Simulation summary

| Formula | System | Theory | Result |
|---|---|---|---|
| gaseous CFCl2Br⁺ | doublet, in loosely held pieces, cation of: bromodichlorofluoromethane | ωB97X-D3(BJ) | C–F distance 1.265 Å; C-Cl distance (min.) 1.628 Å; C–Br distance 3.306 Å |
| gaseous CF2Br | name: bromodifluoromethyl radical | ωB97X-D3(BJ) | centre-to-ligand C–F distance 1.320 Å; C–Br distance 1.892 Å; Br–C–F angle 114 °; ∠F–C–F 110 ° |
| gaseous CF2BrI⁺ | doublet, cation of: bromodifluoroiodomethane | ωB97X-D3(BJ) | centre-to-ligand C–F distance 1.301 Å; C–Br distance 1.933 Å; C–I distance 2.163 Å; Br–C–F angle 113 °; Br–C–I angle 92 °; ∠F–C–F 112 ° |
| gaseous CF2I⁻ | singlet, anion of: difluoroiodomethyl radical | ωB97X-D3(BJ) | centre-to-ligand C–F distance 1.331 Å; C–I distance 2.938 Å; ∠F–C–F 103 °; F–C–I angle 97 ° |
| gaseous CFBrI | name: bromofluoroiodomethyl radical | ωB97X-D3(BJ) | C–F distance 1.328 Å; C–Br distance 1.870 Å; C–I distance 2.068 Å; Br–C–F angle 113 °; Br–C–I angle 119 °; F–C–I angle 114 ° |
| gaseous CFI3⁺ | doublet, rearranged, cation of: fluorotriiodomethane | ωB97X-D3(BJ) | C–F distance 1.322 Å; C-I distance (min.) 2.086 Å |
| gaseous CF2⁺ | doublet, cation of: difluorocarbene | ωB97X-D3(BJ) | centre-to-ligand C–F distance 1.220 Å; ∠F–C–F 125 ° |
| gaseous CF2Br2⁺ | doublet, cation of: dibromodifluoromethane | ωB97X-D3(BJ) | centre-to-ligand C–F distance 1.294 Å; centre-to-ligand C–Br distance 1.951 Å; ∠Br–C–Br 90 °; Br–C–F angle 113 °; ∠F–C–F 112 ° |
| gaseous CF2ClI⁺ | doublet, cation of: chlorodifluoroiodomethane | ωB97X-D3(BJ) | centre-to-ligand C–F distance 1.301 Å; C–Cl distance 1.736 Å; C–I distance 2.219 Å; Cl–C–F angle 114 °; Cl–C–I angle 96 °; ∠F–C–F 112 ° |
| gaseous FCN | name: cyanogen fluoride | ωB97X-D3(BJ) | C–F distance 1.266 Å; C–N distance 1.149 Å; F–C–N angle 180 ° |
| gaseous CF2Br⁺ | singlet, cation of: bromodifluoromethyl radical | ωB97X-D3(BJ) | centre-to-ligand C–F distance 1.252 Å; C–Br distance 1.777 Å; Br–C–F angle 122 °; ∠F–C–F 115 ° |
| gaseous CFClBr2⁺ | doublet, rearranged, cation of: dibromochlorofluoromethane | ωB97X-D3(BJ) | C–F distance 1.305 Å; C–Cl distance 1.695 Å; C-Br distance (min.) 1.960 Å |
| gaseous CF3I⁻ | doublet, anion of: trifluoroiodomethane | ωB97X-D3(BJ) | centre-to-ligand C–F distance 1.357 Å; C–I distance 2.810 Å; ∠F–C–F 106 °; min ∠F-C-I 112 °; maximum bond angle θ(F-C-I) 113 ° |